Computed values

formula, space group, method, result
Sr2Mg12Mn4Rh9Pd8, P-3m1, r2SCAN+rVV10, E_form -0.53 eV/atom
Dy2O2S, P-3m1, DFT-r2SCAN, modulus of rigidity (G) 73 GPa; elastic modulus 184 GPa
Sr2GeO4, I4/mmm, DFT-HSE06, calculated energy gap 4.59 eV
Re2Si3, I4/mmm, DFT-r2SCAN, modulus of rigidity (G) 75 GPa; elastic modulus 205 GPa
InGa3Te4, Pm, r2SCAN+rVV10, crystal density 5.45 g/cc; energy above the convex hull of competing phases 14 meV atom⁻¹; E_coh per atom 3.13 eV/atom
hexagonal Laves phase ZrAl2, -, OFR2, cell volume per atom 17.4 Å³ per atom
KZr3N4, R-3m, r2SCAN+rVV10, area-averaged γ of the equilibrium crystal shape (ECS) 1.14 J/m^2; percentage of total facet area from the dominant form in the equilibrium morphology 61 %; flatness of the equilibrium crystal habit 1.88; Wulff shape elongation 1; sphericity of the Wulff shape 0.80; 5 nm particle formation energy -1.551 eV/atom
Ac3AsSe3, R3c, DFT-r2SCAN, bulk elastic modulus 61 GPa